Crystal  Symmetry  Theory  Result
ordered In0.25Sc0.25Al0.5N  R-3m, rhombohedral  PBEsol  directionally averaged long-wavelength refractive index 2.763; signed birefringence (nε − nω) 0.023
ordered Sc0.5In0.5N  R3m, rhombohedral  PBEsol  directionally averaged long-wavelength refractive index 2.665